Calculated properties

- gallium arsenide (GaAs), Pt substitutional on Ga (PtGa), charge -2, spin 1/2, about Cs symmetry, nucleus: As with 3 Ga at 2.40 to 2.43 Å and 1 Pt at 2.41 Å, 2.41 Å from the atom with the most spin, mean of 2 alike: DD-PBE0 on HSE06 geometries quadrupole coupling constant e²qQ/h of ⁷⁵As -62.6 MHz, atomic spin population (Voronoi partitioning) 0.045 electrons